{"compound": "interstitial O near the interface of amorphous Al2O3 on amorphous In3GaZn2O8", "system": "5.6 Å into the amorphous Al2O3 from interface 1, bonded to 1 Al + 1 O at charge 0, bonded to 3 Al at charge -2", "method": "DFT-r2SCAN", "remark": "one site in one model; shallow levels aren't counted; the defect moves or rebonds away from this site; its depth differs with its charge", "stable charge state at the VBM of amorphous In3GaZn2O8 [e]": 0.00, "charge state of lowest formation energy at the conduction band minimum of amorphous In3GaZn2O8 [e]": -2}